Computed values

* NbSiC₂ (space group P3m1), point defect Zr_Nb, substitution level 1/9: SevenNet-l3i5 (machine-learned potential) substitution energy -0.28 eV
* PdNi, film, in (110) orientation,, slab thickness ca. 8 Å, Miller indices {100} in the underlying cubic lattice, Au substitution at the outermost Ni positions: optB88-vdW density of states N(E) averaged over approximately E_F ± 0.2 eV 1.340 states/eV per atom, spin polarization P close to the Fermi level -54.92 %, largest single-site spin moment (m_max) 0.740 Bohr magnetons
* MgVPBr (space group P4/mmm), neutral P vacancy, 32-atom cell: DFT (PBE) (remark: doubtful) density of states N(E) averaged over approximately E_F ± 0.4 eV 0.611 states/eV per atom
* Hf3SSe5 (space group Cm): PET-OMAD-S+D3(BJ) (machine-learned potential) (remark: without LO-TO splitting) top zone-centre optical mode 297 cm^-1